Simulation summary

1. InGaZnO<sub>4</sub> quenched into the amorphous state at 270 K ps⁻¹, O atom (bonded to 2 Ga and 2 Zn at 1.88 to 2.43 Å), sample 4, generated by quenching, no defect introduced: HSE06 on r2SCAN geometries (remark: such values missed their lab check; a learned potential made the glass) quadrupole coupling C_Q of ¹⁷O 4.71 MHz
2. Ru(Me-amd)2 adsorbed on Al-terminated RuAl(100), Me-amd: N,N'-dimethylacetamidinate: rev-vdW-DF2 (remark: this method missed its lab check) formation energy (against Ru(s), CH4(g), NH3(g) and H2(g)) 6.56 eV
3. diamond cubic Si in Fd-3m, Rh on Si's site, in its lowest form at each charge: r²SCAN (remark: the spin is unsure) lowest principal value of the elastic dipole (positive if it expands the crystal) (charge -1, Fermi level at the valence band top) -9.2 eV, middle principal value of the elastic dipole (positive if it expands the crystal) (charge -1, Fermi level at the valence band top) -7.7 eV, highest principal value of the elastic dipole (positive if it expands the crystal) (charge -1, Fermi level at the valence band top) 7.6 eV
4. Al atom dissolved interstitially in amorphous ZrO<sub>2</sub>, net charge +3, Fermi energy at midgap, cell average over ground-state sites: HSE06 on r2SCAN geometries (remark: not checked against measurements; a learned potential made the glass) solution energy (against a free Al atom) -8.34 eV
5. adsorbed Al(N(CH<sub>3</sub>)<sub>2</sub>)2F on the Al–Co-terminated (110) surface of CoAl: RPBE//rev-vdW-DF2 (remark: the same calculation in rev-vdW-DF2 missed its lab check on binding energies) harmonic free energy of adsorption at 10 Pa (200 °C) 0.49 eV, harmonic free energy of adsorption at 10 Pa (300 °C) 0.81 eV, harmonic free energy of adsorption at 10 Pa (400 °C) 1.12 eV
6. gas-phase dissociative ionization e⁻ + MoO2Cl2(OMe2) → MoO2Cl2⁺ + Me2O + 2 e⁻: r2SCAN-D4//ωB97X-D3(BJ) (remark: not checked against measurements) thermochemical threshold energy at 0 K 11.81 eV
7. gas-phase protolysis Cu(Me-amd) + HCl → CuCl + HMe-amd, HMe-amd: N,N'-dimethylacetamidine, Me-amd: N,N'-dimethylacetamidinate: ωB97X-D3(BJ) reaction entropy at 298 K and 1 bar 14.5 J/(mol K), zero-point contribution to the reaction enthalpy 15.1 kJ/mol
8. bare copper(111), MoCl5 adsorbed on a full inhibitor layer of pyridine (bound by pyridine → C5H4N* + ½ H2; 4.7 per nm²), less one molecule per cell,, at a gas pressure of 10 Pa, in a 1.48 nm² simulation cell: transition-state theory on optB88-vdW//r2SCAN+rVV10 (remark: not checked against measurements; with estimated vibrations) log10 of the equilibrium fractional coverage by the intact molecule, ignoring reactions (400 °C) 0.0
9. alpha-quartz SiO2 in P3221, F on O's site next to interstitial H, charge +1, spin 1/2, about C1 symmetry, nucleus: O with 2 Si at 1.61 to 1.62 Å, 2.32 Å from the atom with the most spin: HSE (remark: this charge is never the stable one) principal ¹⁷O hyperfine value (smallest in size) -10.3 MHz, principal ¹⁷O hyperfine value (middle in size) -10.4 MHz, principal ¹⁷O hyperfine value (largest in size) -23.8 MHz, core-polarization part of the isotropic ¹⁷O hyperfine coupling 3.17 MHz
10. 4H-SiC, Co dopant on a C site (Co<sub>C</sub>), 4H phase, k site of the C sublattice, net charge -1, off-center relaxation of Co to a vacancy–interstitial-type geometry, N<sub>def</sub> = 1 x 10^20 cm^-3, no phonon scattering by free electrons or holes: HSE06 (partly with r2SCAN force constants) + T-matrix and Boltzmann transport (remark: the same calculation in r2SCAN missed its lab check on dopants that give free carriers; the defect's scattering is probably a little low; from a small supercell, whose images affect the defect strongly) mean phonon-defect scattering rate (2 THz) 0.96 ns⁻¹, mean phonon-defect scattering rate (3 THz) 6.8 ns⁻¹, mean phonon-defect scattering rate (4 THz) 40 ns⁻¹, mean phonon-defect scattering rate (6 THz) 300 ns⁻¹, mean phonon-defect scattering rate (8 THz) 170 ns⁻¹, mean phonon-defect scattering rate (12 THz) 180 ns⁻¹
11. F on S's site beside a vacancy of S across the layer in free-standing monolayer 2H-MoS2: rev-vdW-DF2 (remark: a lower bound, as the guest's own compounds aren't counted; not checked against measurements) formation energy when neutral (Mo-rich, with F from F2 gas) -0.55 eV, formation energy when neutral (S-rich, with F from F2 gas) 2.13 eV
12. (0001) surface of β-Si<sub>3</sub>N<sub>4</sub> covered by 6.0 NH<sub>2</sub> and 6.0 NH per nm², reaction N-W(NtBu)2(NMe2)* + NH3 → N-W(NtBu)2(NH2)* + HNMe2 (co-reactant's ligand exchange; following N-H* + W(NtBu)2(NMe2)2 → N-W(NtBu)2(NMe2)* + HNMe2; the grafted W is bonded to one NH of the surface), A = 1.50 nm² per surface cell: transition-state theory on ωB97M-V//r2SCAN+rVV10 (remark: r2SCAN+rVV10 missed its lab check on barriers) log10 of the rate of crossing the barrier in s⁻¹ (from the gas at 1 Torr, per free site, 100 °C) -10.0, log10 of the rate of crossing the barrier in s⁻¹ (from the gas at 1 Torr, per free site, 200 °C) -7.7, log10 of the rate of crossing the barrier in s⁻¹ (from the gas at 1 Torr, per free site, 300 °C) -6.1, log10 of the rate of crossing the barrier in s⁻¹ (from the gas at 1 Torr, per free site, 400 °C) -5.0, log10 of the rate constant of crossing the barrier in s⁻¹ (from the adsorbed state, 100 °C) -0.9, log10 of the rate constant of crossing the barrier in s⁻¹ (from the adsorbed state, 200 °C) 1.9